Si₂Ge≡Si• centre near the interface of SiO2 on Si0.5Ge0.5(001) pseudomorphically strained to Si, 0.8 Å into the Si0.5Ge0.5 from interface 2, total charge +1, reaction: Si-H + H on an anion → bare Si + H2 by HSE06 hybrid DFT (remark: one path at one site in one model; the H2 is bound to the site; the reactants have a lower arrangement; this method missed its lab check) => energy of the initial state relative to the neutral dangling bond alone, H2 in the gas and a hole at the valence edge of Si0.5Ge0.5 0.58 eV